Simulation summary

DFT (PBEsol) run on ZrTa2Hf3 (P4/mmm) finished: lowest zone-center optical phonon frequency (negative if imaginary) = 58.76 cm^-1
DFT (PBEsol) run on ScAg2GaS4 (I-4) finished: static ε_r = 10.0
DFT (r2SCAN) run on LaSc3 (Cmmm) (remark: doubtful) finished: mean Fermi velocity ⟨v_F⟩ = 1.835 10⁵ m/s
DFT (PBEsol) run on CdHg2BeS4 (Cm) finished: ΔE_f = -0.48 eV/atom
r²SCAN+D4 run on MgCd2ZnS4 (R3m) finished: static ε_r = 8.2
HISS run on TaMoW2 (Fm-3m) finished: calculated energy gap = 0.00 eV
PET-OMat-S (machine-learned potential) run on Co2AlSi2 (P-3m1), biaxially strained by +1% in the (0001) plane finished: strain-induced change in total energy = 2.436 meV per atom, mean in-plane normal stress in the tension-positive convention = 3.080 GPa
DFT-LDA run on Ga2In5P7 (Imm2) (remark: doubtful: it includes the strain energy of another functional's geometry) finished: ΔE_f = -0.26 eV/atom
r²SCAN+D3(BJ)-ATM run on ScIr2RhB2 (Cmmm) finished: ΔE_f = -0.70 eV/atom
rVV10 run on Sb2S2Se (R-3m) finished: ΔE_f = -0.30 eV/atom
DFT (r2SCAN) run on NiAs-type scandium monotelluride (P63/mmc), +1.5% [11-20] uniaxial strain finished: D(E) averaged from about 0.2 eV below to about 0.2 eV above E_F = 0.787 states/eV per atom
WC run on HfAuAgZn (F-43m) finished: ΔE_f = -0.32 eV/atom
r²SCAN+D3(BJ) run on InSbS (C2/m) finished: atomic volume = 29.6 Å³/atom
DFT (r2SCAN) run on ReCu4In (F-43m) finished: lowest zone-center optical phonon frequency (negative if imaginary) = 76.97 cm^-1
AM05 run on Ru2CuAl (Pmmm) finished: atomic volume = 12.8 Å³/atom
hybrid DFT (HSE06) run on Cu2Sc2SeSTe2 (C2) finished: calculated energy gap = 0.44 eV